Simulation summary

the reaction Ti(N(CH3)2)3Cp(g) + 2/3 Si3H8(g) → TiSi2(s) + 3 CH3NCH2(g) + 5/2 C2H4(g) + 5/3 H2(g) by ωB97M-V with measured sublimation enthalpies and rev-vdW-DF2's formation energy of the solid (remark: this method missed its lab check) -> ΔHr at 298 K 2.55 eV
reaction Rh(EtCp)(cod)(g) + 9/2 CH3CH(CH3)OH(g) → Rh(s) + 9/2 CH3C(CH3)O(g) + 15/2 C2H4(g), cod: 1,5-cyclooctadiene by ωB97M(2) with measured sublimation enthalpies (remark: the same calculation in ωB97M-V missed its lab check) -> ΔHr at 298 K 5.73 eV
reaction Mo(N(CH3)2)4(g) + 2 Si2H6(g) → Mo(s) + 4 SiH3N(CH3)2(g) by ωB97M-V with measured sublimation enthalpies (remark: this method missed its lab check) -> ΔHr at 298 K -4.20 eV
reaction Ir(EtCp)(chd)(g) + 13 (CH3)2NNH2(g) → Ir(s) + 13 CH3NCH2(g) + 13 HCN(g) + 43/2 H2(g), chd: 1,3-cyclohexadiene by ωB97M-V with measured sublimation enthalpies (remark: this method missed its lab check) -> ΔHr at 298 K 18.06 eV
reaction Rh(Me-amd)(CO)2(g) + 3 SiH2Cl2(g) → RhSi(s) + 2 SiHCl3(g) + CH3NCCH2(g) + HCN(g) + 2 CO(g) + 7/2 H2(g), Me-amd: N,N'-dimethylacetamidinate by ωB97M-V with measured sublimation enthalpies and rev-vdW-DF2's formation energy of the solid (remark: this method missed its lab check) -> ΔHr at 298 K 1.16 eV
reaction Ti(C6H6)2(g) + Al(CH3)3(g) + 39/2 H2(g) → TiAl(s) + 15 CH4(g) by CCSD(T) with measured sublimation enthalpies and rev-vdW-DF2's formation energy of the solid -> ΔHr at 298 K -13.59 eV
reaction Ru(acac)2(CO)2(g) + 3/2 [Al(N(CH3)2)3]2(g) → RuAl(s) + 2 Al(N(CH3)2)2(acac)(g) + 5 CH3NCH2(g) + 2 CO(g) + 5/2 H2(g), acac: acetylacetonate by ωB97M(2) with measured sublimation enthalpies and rev-vdW-DF2's formation energy of the solid (remark: the same calculation in ωB97M-V missed its lab check) -> ΔHr at 298 K 6.29 eV
reaction Co(iPr-dad)2(g) + Al(CH3)3(g) → CoAl(s) + 5 CH3CCH(g) + 4 HCN(g) + 17/2 H2(g), iPr-dad: 1,4-diisopropyl-1,4-diazabutadiene by ωB97M-V with measured sublimation enthalpies and rev-vdW-DF2's formation energy of the solid (remark: this method missed its lab check) -> ΔHr at 298 K 15.31 eV
reaction Ni(Me-amd)2(g) + 2 SiH4(g) → NiSi2(s) + 2 CH3NC(CH3)NCH2(g) + 5 H2(g), Me-amd: N,N'-dimethylacetamidinate by ωB97M-V with measured sublimation enthalpies and rev-vdW-DF2's formation energy of the solid (remark: this method missed its lab check) -> ΔHr at 298 K 0.01 eV
reaction 6 Al(N(CH3)2)3(g) + TiCpCl3(g) → Al3Ti(s) + 3 AlCl(g) + 18 CH3NCH2(g) + 5/2 C2H2(g) + 9 H2(g) by ωB97M-V with measured sublimation enthalpies and rev-vdW-DF2's formation energy of the solid (remark: this method missed its lab check) -> ΔHr at 298 K 33.59 eV
reaction Ta((CH3)3CN)(N(CH3)2)3(g) + 2 SiH4(g) → TaSi2(s) + CH3C(CH2)CH3(g) + 2 CH3NCH2(g) + 2 HCN(g) + 15/2 H2(g) by CCSD(T) with measured sublimation enthalpies and rev-vdW-DF2's formation energy of the solid -> ΔHr at 298 K 4.95 eV
gas-to-solid reaction forming one MoSi2(s) from MoF6(g) and 7/4 Si2H6(g), with 3/2 SiF4(g) and 21/4 H2(g) as by-products by ωB97M-V with measured sublimation enthalpies and rev-vdW-DF2's formation energy of the solid (remark: this method missed its lab check) -> ΔHr at 298 K -10.72 eV
the reaction NiCl2(g) + SiH3Cl(g) → NiSi(s) + Cl2(g) + H2(g) + HCl(g) by ωB97M-V with measured sublimation enthalpies and rev-vdW-DF2's formation energy of the solid (remark: this method missed its lab check) -> ΔHr at 298 K 0.29 eV
the reaction Ni(CH2CHCH2)Cp(g) + 5 Al(CH3)3(g) → NiAl3(s) + 2 AlCp(g) + 13/2 C2H2(g) + 16 H2(g) by ωB97M(2) with measured sublimation enthalpies and rev-vdW-DF2's formation energy of the solid (remark: the same calculation in ωB97M-V missed its lab check) -> ΔHr at 298 K 20.63 eV
reaction Ru(C2H5)Cp(CO)2(g) + 7/2 N2H4(g) → Ru(s) + 7 HCN(g) + 2 CO(g) + 17/2 H2(g) by ωB97M-V with measured sublimation enthalpies (remark: this method missed its lab check) -> ΔHr at 298 K 6.62 eV
reaction Co(acac)2(g) + H2(g) → Co(s) + 2 CH3CCH(g) + C2H4(g) + 2 CO(g) + 2 H2O(g), acac: acetylacetonate by ωB97M-V with measured sublimation enthalpies (remark: this method missed its lab check) -> ΔHr at 298 K 5.09 eV